We ran HSE06+BSE on Cd2Zr3O8 (space group #12) and found that its 589 nm refractive index with excitonic contributions included is 2.172.

When Ti2CdI4 (space group #12) ((001) in-plane biaxial strain of -0.8%) is calculated with r2SCAN, the strain-induced change in total energy is 0.739 meV per atom and the mean in-plane stress σ_∥ (positive = tensile) is -0.294 GPa.